DFT results

Task: estimate the RPBE//rev-vdW-DF2 result for the reaction Ir(MeCp)(cod)* + O* → Ir(cyclo[CCH2CH2CHCHCH2CH2CH])(MeCp)* + OH* on Ir(111) precovered with 7.4 O per nm² (1.61 nm² cell, cod: 1,5-cyclooctadiene) (remark: includes a transfer of charge that depends on the cell, and is probably overstated).
Answer: activation barrier from the separately adsorbed reactants 1.18 eV

Task: estimate the transition-state theory with Eckart tunneling on PBE0-D3(BJ)//ωB97X-D3(BJ) result for the reaction of SiHCl3 with CH3SH to form SiCl3SCH3 and H2 in the gas phase (remark: the same calculation in ωB97M-V missed its lab check on rates).
Answer: log10 of the rate constant in cm³ molecule⁻¹ s⁻¹ (100 °C, high-pressure limit) -36.0, log10 of the rate constant in cm³ molecule⁻¹ s⁻¹ (200 °C, high-pressure limit) -31.5, log10 of the rate constant in cm³ molecule⁻¹ s⁻¹ (300 °C, high-pressure limit) -28.6 and log10 of the rate constant in cm³ molecule⁻¹ s⁻¹ (400 °C, high-pressure limit) -26.4

Q: What does DD-PBE0 on r2SCAN geometries give for an extra Rh atom in amorphous Ta3N5 (charge +2, Fermi level at mid-gap, mean over cells' lowest sites) (remark: not checked against measurements; a learned potential made the glass)?
A: The solution energy (against a free Rh atom) is -5.48 eV.

Q: What does HSE06 on r2SCAN geometries give for a Zn atom (bonded to 5 O at 1.98 to 2.31 Å) in amorphous gallium zinc oxide with an atomic Ga:Zn ratio of 1:5 (pristine, quenched model 5) (remark: such values missed their lab check; a learned potential made the glass)?
A: The quadrupole coupling C_Q of ⁶⁷Zn is -13.3 MHz.

Task: estimate the HSE06 hybrid DFT result for a defect pair of interstitial H and an Al atom occupying a Hf lattice site in HfZrO4 in No. 7 (polar orthorhombic phase, Hf and Zr in alternate (001) planes, charge -1, spin 1/2, about C1 symmetry, nucleus: Zr with 7 O at 2.04 to 2.31 Å, 3.55 Å from the atom with the most spin) (remark: this charge is never the stable one).
Answer: net spin on the atom (in its Voronoi cell) 0.006 electrons, net s spin on the atom (in its PAW sphere) 0.002 electrons and net d spin on the atom (in its PAW sphere) 0.004 electrons

Task: estimate the r2SCAN meta-GGA result for interstitial O near the interface of amorphous HfO2 on amorphous In3GaZn2O8 (5.1 Å into the amorphous HfO2 from interface 1, bonded to 2 Hf + 1 O at charge 0, bonded to 3 Hf at charge -2) (remark: one site in one model; includes a wider rearrangement of the stack; the same calculation in HSE06 missed its lab check).
Answer: effective correlation energy U (charge -1) 0.07 eV

Task: estimate the r2SCAN+rVV10 result for MoCl5/hydroxylated wz-ZnO(0001) with a bridging OH coverage of 5.6 nm⁻² (associative (non-dissociative) adsorption at 0.92 nm⁻²) (remark: partly dissociated, with a bond stretched by over 18%; the slab has an unscreened polarization field; at best metastable, as a reacted form is lower in r2SCAN+rVV10; a bond of the surface opens).
Answer: net Bader charge on the adsorbate -0.58 e, vacuum level shift on adsorption 2.59 eV and magnitude of the adsorbate's Hirshfeld spin moment 1.04 μB

Q: What does transition-state theory on RPBE//r2SCAN+rVV10 give for the reaction WF5* → WF4* + F* (further dissociation; following WF6 → WF5* + F*; the grafted W is bonded to four Ta of the surface) on Ta(110) clean surface (cell cross-section 1.23 nm² parallel to the surface) (remark: not checked against measurements; its electronic state is in doubt; the starting surface has a lower form)?
A: The log10 of the rate constant of crossing the barrier in s⁻¹ (100 °C) is 4.9, the log10 of the rate constant of crossing the barrier in s⁻¹ (200 °C) is 6.4, the log10 of the rate constant of crossing the barrier in s⁻¹ (300 °C) is 7.3 and the log10 of the rate constant of crossing the barrier in s⁻¹ (400 °C) is 8.0.

Task: estimate the HSE06 hybrid DFT result for a defect pair of a N vacancy defect and a Zn atom occupying an Al lattice site in AlN (charge +1, spin 1/2, about Cs symmetry, nucleus: Al with 4 N at 1.87 to 1.92 Å, 2.99 Å from the atom with the most spin, mean of 2 alike) (remark: rough, as it's sensitive to the k-mesh; the isotropic part lacks core polarization).
Answer: isotropic ²⁷Al hyperfine coupling a 10.5 MHz and axial ²⁷Al hyperfine coupling b (A∥ = a + 2b) 0.67 MHz

Task: estimate the r2SCAN meta-GGA result for an O atom (bonded to 2 In and 1 Ga; 2.59 Å from the defect) at an O vacancy holding one H (charge -1; as H on metal; the missing O was bonded to 1 In and 2 Ga; nearest metals In at 1.7 Å, Ga at 1.9 Å, Ga at 2.4 Å, In at 3.2 Å and Ga at 3.4 Å) in amorphous indium gallium oxide with an atomic In:Ga ratio of 2:1 (remark: not checked against measurements; a learned potential made the glass; it may ionize in a larger cell; metals trap two of the electrons, and in HSE06 such forms are almost never as stable as charge +1; without the cell's charged background, about 0.2 eV higher per unit of positive charge; with the core hole its sign may differ).
Answer: initial-state O 1s binding-energy shift (relative to its element's mean in the defect-free film) 0.03 eV and initial-state O 1s binding-energy shift (relative to the same atom without the defect) -0.11 eV

Task: estimate the DD-RSH-CAM result for a Sb atom occupying a S lattice site in Ge4Se3S in No. 2 (ordered phase of the alloy) (remark: a further charge may be stable; this method missed its lab check).
Answer: highest stable charge 0.00 e and lowest stable charge -1 e

Q: What does r2SCAN meta-GGA give for a defect pair of a Si atom occupying a Ga lattice site and a Li atom occupying a Ga lattice site in beta-Ga2O3 in No. 12 (Ga site (4 × O, 1.84–1.87 Å) + Ga site (6 × O, 1.94–2.07 Å), q = -1) (remark: such values missed their lab check)?
A: The initial-state O 1s binding-energy shift from the perfect crystal (one atom 0.9 Å from the defect's centre) is -0.60 eV, the initial-state O 1s binding-energy shift from the perfect crystal (one atom 2.2 Å from the defect's centre) is 0.19 eV, the initial-state O 1s binding-energy shift from the perfect crystal (one atom 2.3 Å from the defect's centre) is -1.36 eV, the initial-state O 1s binding-energy shift from the perfect crystal (one atom 2.4 Å from the defect's centre) is -1.05 eV, the initial-state O 1s binding-energy shift from the perfect crystal (one atom 2.8 Å from the defect's centre) is 0.15 eV and the initial-state O 1s binding-energy shift from the perfect crystal (one atom 3.0 Å from the defect's centre) is -0.12 eV.